Computed values

Within HSE06 hybrid DFT, zirconium substituting for tungsten next to one hydrogen adatom in free-standing monolayer 2H-WS2 (remark: the same atoms are lower as another defect; the spin is unsure; such sites, shapes and spins missed their lab check) is found to have a net spin magnetic moment (q = +1) of 2 μ_B.
Within r2SCAN meta-GGA, a F–Sn defect pair (F_{i}–Sn_{Hf}) in m-hafnium(IV) oxide (charge -1) is found to have a Q_O (Bader, single atom at r = 0.2 Å from the defect centre) of -1.31 e, a Q_Hf (Bader, single atom at r = 1.9 Å from the defect centre) of 2.67 e, an O Bader charge averaged over 2 atoms located 2.5 Å from the center of the defect of -1.34 e, a Q_O (Bader, single atom at r = 2.6 Å from the defect centre) of -1.30 e, a Bader charge on a single O atom at 2.9 Å from the defect centre, the lower of 2 distinct values there of -1.35 e and an O QTAIM charge (single atom, 2.9 Å from the defect centre, higher-valued of 2 site types there) of -1.29 e.
Within DFT (PBEsol), the band of the rock of SiH3 bonded to Si (mixed with the motion of the slab's own bonds; 4 modes per cell) at the reacting site after the step Si2H6(g) → SiH3* + SiH3* (at the two atoms of one dimer (bare Si and bare Si)) on (001) face of silicon (2×1 structure, rest of the surface covered with H) (2.4 nm² cell) (remark: the product may have lower forms) is found to have an intensity-weighted band center in the harmonic approximation of 490 cm⁻¹.
the gas-phase ion-pair formation e⁻ + InCl2(NMe2) → InCl(NMe2)⁺ (as loosely held pieces) + Cl⁻ + e⁻ was studied in CCSD(T)//ωB97X-D3(BJ) (remark: not checked against measurements), where its thermodynamic threshold energy at 0 K equals 5.48 eV.
Within r2SCAN+rVV10//rev-vdW-DF2, the reaction cyclo[CH(Si)CHCHCHCH]* → (Cp)* + Si* on Ni/Si-terminated NiSi(111) (remark: the same calculation in rev-vdW-DF2 missed its lab check) is found to have a barrier height from the adsorbed reactant to the transition state of 0.44 eV.
Within r2SCAN meta-GGA, a substitutional Au atom in face-centered cubic aluminium (remark: the same calculation in PBEsol missed its lab check) is found to have a defect relaxation volume of 0.4 Å^3, a slope of the defect formation energy versus biaxial strain in the (111) plane (tensile positive) of -3 meV/% and a strain derivative of the defect formation energy under uniaxial tension along [100] of -1 meV/%.
Within scalar-relativistic r2SCAN, an isolated neutral Zr–I atom pair (lowest electronic state found) is found to have an E(HOMO) at a distance of 0.8 Å of -3.22 eV, an E(HOMO) at a distance of 0.9 Å of -3.23 eV, an E(HOMO) at a distance of 1 Å of -3.26 eV, an E(HOMO) at a distance of 1.1 Å of -3.37 eV, an E(HOMO) at a distance of 1.2 Å of -3.50 eV and an E(HOMO) at a distance of 1.3 Å of -3.57 eV.
Within DD-r2SCAN, Ge on Al's site next to O on N's site in wurtzite AlN (space group P63mc) (in its lowest form at each charge) (remark: not checked against measurements) is found to have a lowest principal value of the force dipole tensor at defect charge q = 0 (positive when it dilates the crystal) of 3.0 eV, an intermediate principal elastic dipole component, charge 0 (sign convention: positive = expansive) of 3.1 eV and an elastic dipole tensor, max. principal value (q = 0, > 0 for expansion) of 16.3 eV.
the (10-10)-plane 180° domain wall of wz-Al0.870Sc0.130N (the zigzag inversion boundary IDB*, one random arrangement of 216 sites) was studied in r2SCAN+rVV10 (remark: not checked against measurements), where its σ_DW equals 210 mJ/m² and its mean domain-wall motion barrier (rigid planar wall, one step) equals 504 mJ/m².
Lu-doped zinc-blende AlN (41.7% of cations replaced) (stress-free, one quasi-random Al28Lu20N48 cell) was studied in r2SCAN meta-GGA (remark: not checked against measurements), where its unit-cell edge length a equals 4.674 Å.
Within RPBE//rev-vdW-DF2, the reaction NiCp(NO)(g) + 4 SiH3Cl(g) → NiSi2(s) + 1/3 CpH(g) + 2 SiCl2(g) + 2/3 C2H2(g) + HCN(g) + CO(g) + 19/3 H2(g) (remark: this method missed its lab check, putting depositions too far uphill) is found to have a ΔE_elec of reaction of 3.12 eV, a free energy change of the reaction at 200 °C, 1 bar of each gas of -1.36 eV, a free energy change of the reaction at 300 °C, 1 bar of each gas of -2.18 eV and a free energy change of the reaction at 400 °C, 1 bar of each gas of -3.01 eV.
Within scalar-relativistic r2SCAN, an isolated neutral Rb–In atom pair (lowest electronic state found, relative to the separate atoms) (remark: not checked against measurements) is found to have a potential energy of interaction with the atoms 2.2 Å apart of 2.884 eV, a potential energy of interaction with the atoms 2.4 Å apart of 1.282 eV, a potential energy of interaction with the atoms 2.6 Å apart of 0.422 eV, a potential energy of interaction with the atoms 2.8 Å apart of -0.019 eV and a potential energy of interaction with the atoms 3 Å apart of -0.309 eV.
A Zn atom (bonded to 4 O at 1.96 to 2.07 Å) in amorphous indium zinc oxide with an atomic In:Zn ratio of 1:1 (defect-free, quenched sample 3) was studied in r2SCAN with semicore states (remark: such values missed their lab check; a learned potential made the glass), where its C_Q(⁶⁷Zn) equals 18.0 MHz.
Within r2SCAN with half a core hole, an O atom (neighbours Ga at 1.84 Å (which has 4 O), Zn at 2.11 Å (4 O), Zn at 2.17 Å (4 O), In at 2.19 Å (5 O)) in a-In–Ga–Zn–O with cation ratio In:Ga:Zn = 1:3:6 (defect-free, quenched sample 1, 1 eV broadening, energy scale calibrated to ZnO's measured peak) (remark: such values missed their lab check; a learned potential made the glass) is found to have an O K-edge onset energy (σ = 0.25 Mb) of 532.02 eV, an absorption-weighted mean photon energy ⟨E⟩ at the O K edge from 528 to 548 eV of 538.75 eV, an energy of the 1st of 2 peaks in the oxygen K-edge X-ray absorption spectrum of 534.4 eV and an absorption peak position E_peak at the O K edge (peak 2 of 2) of 538.2 eV.
Within r2SCAN on HSE06 geometries, an Ag-for-Ga substitution in indium gallium zinc oxide (InGaZnO4) (space group P2/m) (Ga and Zn ordered in rows, charge +1, spin 1/2, about Cs symmetry, nucleus: Zn with 4 O at 1.95 to 1.99 Å, 1.99 Å from the atom with the most spin, mean of 2 alike) is found to have a zinc-67 nuclear quadrupole coupling constant (NQCC) of 9.80 MHz and a spin-up minus spin-down electron count in the atom's Voronoi cell of 0.020 electrons.
Interstitial F in zincblende SiGe (an ordered alloy, charge 0, spin 1/2, about Cs symmetry, nucleus: Si with 4 Ge at 2.38 to 2.40 Å, 5.51 Å from the atom with the most spin, mean of 2 alike) was studied in r2SCAN on HSE06 geometries (remark: this charge is never the stable one), where its spin-up minus spin-down electron count in the atom's Voronoi cell equals 0.025 electrons.
Within DFT (PBEsol), LaOs4Sb12 (space group Im-3) (r2SCAN structure) is found to have an average Fermi velocity of 2.66 ×10⁵ m/s.
Interstitial C in low quartz (silicon(IV) oxide) (net spin 1 μB at charge -1 and 0 μB at charge -2) was studied in DD-r2SCAN (remark: such values missed their lab check), where its vertical transition energy for radiative electron capture, initial charge state -1 equals 0.34 eV, its vertical optical ionization energy, electron to the conduction band, initial charge state -2 equals 3.18 eV, its vertical emission energy for radiative hole capture at charge state -2 equals 7.40 eV and its vertical hole photoionization energy of the defect in charge state -1 equals 10.24 eV.
Interstitial Ag in titanium(IV) carbide (TiC) (space group Fm-3m) was studied in optB86b-vdW on r2SCAN geometries (remark: not checked against measurements; it pushes an atom of C off its site), where its solution energy of Ag relative to bulk Ag equals 7.65 eV.
Hf3Si2 (space group P4/mbm) (r2SCAN structure) was studied in r2SCAN+SOC + Boltzmann transport with a constant mean free path (remark: not checked against measurements), where its transverse orbital magnetoresistance ratio averaged over three axes for field times mean free path of 100 T nm equals 1.4 %, its transverse orbital magnetoresistance ratio averaged over three axes for field times mean free path of 1000 T nm equals 38 %, its relative resistivity change from orbital motion in a longitudinal magnetic field, averaged over three axes at Bℓ = 100 T nm equals 0.45 % and its relative resistivity change from orbital motion in a longitudinal magnetic field, averaged over three axes at Bℓ = 1000 T nm equals 8.2 %.
an excess Ta atom in non-crystalline TaN (relaxed from the largest voids, mean over sites) was studied in RPBE on r2SCAN geometries (remark: the same calculation in r2SCAN missed its lab check; a learned potential made the glass; other atoms move most in some hops; single hops understate the barrier to diffusion), where its lowest barrier for a single hop equals 1.71 eV and its solution energy at the easiest hop's saddle against bulk Ta equals 2.27 eV.
Within ωB97X-D3(BJ), the ligand redistribution IrF6(g) + TiCl4(g) → IrClF5(g) + TiCl3F(g) is found to have an activation entropy at 298 K and 1 bar (from separated reactants, quartet path) of -135.7 J/(mol K) and a zero-point contribution to the activation enthalpy (from separated reactants, quartet path) of -1.3 kJ/mol.
A Zn atom (with a share of the trapped electrons; neighbours O at 1.92, 1.99 and 2.13 Å; nearest metal Zn at 2.39 Å; 1.83 Å from the defect) at an O vacancy holding one H (charge -1; as H on metal; the missing O was bonded to 1 In and 3 Zn; nearest metals Zn at 1.5 Å, Zn at 1.7 Å, Zn at 1.8 Å, Zn at 2.6 Å and Zn at 2.9 Å) in amorphous indium zinc oxide with an atomic In:Zn ratio of 1:3 was studied in r2SCAN meta-GGA (remark: not checked against measurements; a learned potential made the glass; metals trap two of the electrons, and in HSE06 such forms are almost never as stable as charge +1; without the cell's charged background, about 0.2 eV higher per unit of positive charge; with the core hole its sign may differ), where its initial-state Zn 1s core-level binding energy shift relative to the Zn average in the defect-free film equals 0.77 eV and its initial-state zinc 1s core-electron binding energy minus that of the same atom without the defect equals 0.88 eV.
Within scalar-relativistic LDA, an isolated neutral K–Te atom pair (lowest electronic state found, head-on collision, by centre-of-mass energy) (remark: not checked against measurements) is found to have an internuclear separation at closest approach for E = 1 eV of 2.111 Å, an internuclear separation at closest approach for E = 3 eV of 1.983 Å, an internuclear separation at closest approach for E = 10 eV of 1.737 Å, an internuclear separation at closest approach for E = 30 eV of 1.454 Å, an internuclear separation at closest approach for E = 100 eV of 1.145 Å and an internuclear separation at closest approach for E = 300 eV of 0.856 Å.